Crystal & Symmetry & Case & Functional & Work function [eV] \\
\hline
CsCl-type LaZn & - & (211) face & GGA-PBE & 3.0 \\
LiY₂Os & Fm3̄m & (110) face & r²SCAN+rVV10 & 3.5 \\
La₂Co & I4/mcm & (100) face & r²SCAN & 2.5 \\
Ni₃GaBi₂ & R3̄m & (0001) face, spin polarization neglected & r²SCAN & 4.0 \\
B2 LaIn & - & (111) face & r²SCAN+rVV10 & 3.5 \\
BaIr4B4 & P42/n & (110) surface & GGA-PBE & 2.7 \\
LaThAu & Pnma & (101) face & r²SCAN+rVV10 & 3.0 \\
LaMgNi4 & F-43m & (100) surface & r²SCAN & 3.8 \\
ZrBiH & P4/nmm & (001) face & r²SCAN+rVV10 & 4.2 \\
ThSb & Fm-3m & (100) surface & r²SCAN & 3.4 \\
K₃W₂Co₄As₆ & Immm & (101) face & r²SCAN & 3.5 \\
Rh₃Te₂ & Cmcm & (110) face & r²SCAN & 4.7 \\
LaAl₂Si₂ & P3̄m1 & (011̄2) face & r²SCAN & 4.1 \\
Mg₃Cu₂Sb₃ & Imm2 & (110) face & r²SCAN & 4.4 \\
NiPt₂B₂ & R3̄m & (101̄7) face, spin polarization neglected & GGA-PBE & 4.8 \\
RaPd₂P₂ & P4/nmm & (101) face & r²SCAN & 4.2 \\
TiRhAs & Pnma & (112) surface & r²SCAN & 4.5 \\
TiRh & P4/mmm & (111) surface & r²SCAN+rVV10 & 3.5 \\
Ta₂NbBi & I4/mmm & (001) face & r²SCAN+rVV10 & 4.1 \\
PtBeSi & Pnma & (011) face & r²SCAN & 4.9 \\
CaPtAlSi₂ & I4mm & (110) face & r²SCAN & 4.2 \\
YRu₂Si₂ & I4/mmm & (001) face & GGA-PBE & 2.5 \\
MnP-type PdGe & Pnma & (011) surface & r²SCAN+rVV10 & 4.7 \\
CoBe & Pm-3m & (110) surface & GGA-PBE & 5.0 \\